Re$_2$WN (space group P$\bar{6}$m2, #187), (0001) surface plane by PBEsol → WF 5.76 eV
CuNb$_2$Ti (space group P4/nmm, #129), (111) surface plane by r2SCAN → WF 4.27 eV
WV (space group Cmmm, #65), (111) surface plane by PBEsol → WF 4.42 eV
Be$_2$NiCo (space group P4/mmm, #123), (111) surface plane, without spin polarization by r2SCAN → WF 5.06 eV
In$_4$K$_4$Ge$_{19}$ (space group P$\bar{4}$3n, #218), (100) surface plane by r2SCAN → WF 3.68 eV
W$_7$Ti (space group P4/mmm, #123), (111) surface plane by r2SCAN → WF 4.15 eV
SnGaDy (space group P6$_3$/mmc, #194), (11$\bar{2}$0) surface plane by r2SCAN → WF 4.18 eV
LiScPt (space group Cmcm), (011) surface by r²SCAN+rVV10 → WF 3.31 eV
Rh$_3$Fe$_8$Mn (space group Pmmm, #47), (111) surface plane by r2SCAN → WF 4.01 eV
CuRhSi (space group Pnma, #62), (101) surface plane by r2SCAN → WF 4.81 eV
NbTi$_2$C$_2$N (space group Immm, #71), (001) surface plane by r2SCAN → WF 3.34 eV
TaBeB (space group I-4m2), (116) surface by r2SCAN → WF 4.69 eV
Mo5Ru3Al2 (space group P4/mmm), (105) surface by r2SCAN → WF 4.67 eV
TlS (space group Fm$\bar{3}$m, #225), (111) surface plane by r2SCAN → WF 4.03 eV
GaIn$_2$Mg$_5$ (space group I4/mcm, #140), (301) surface plane by LDA → WF 3.94 eV
ScBC (space group P6$_3$/mmc, #194), (11$\bar{2}$4) surface plane by r2SCAN → WF 3.15 eV
Ba16CuZn3Ga4N16 (space group Pmmm), (021) surface by r²SCAN+rVV10 → WF 2.14 eV
PaAs (space group Fm$\bar{3}$m, #225), (100) surface plane by r2SCAN → WF 3.17 eV
Ti$_2$SiTe$_2$ (space group R$\bar{3}$m, #166), (0001) surface plane by r²SCAN+rVV10 → WF 5.12 eV
ZnLaO (space group R$\bar{3}$m, #166), (10$\bar{1}$7) surface plane by r2SCAN → WF 2.83 eV
AuRa (space group Pm$\bar{3}$m, #221), (110) surface plane by r2SCAN → WF 2.28 eV
Mo$_2$Ti (space group P$\bar{3}$m1, #164), (01$\bar{1}$1) surface plane by r2SCAN → WF 4.58 eV
RuVB$_4$ (space group Pmmn, #59), (101) surface plane by r2SCAN → WF 4.25 eV
MgZrRhGa (space group F-43m), (100) surface by r2SCAN → WF 3.51 eV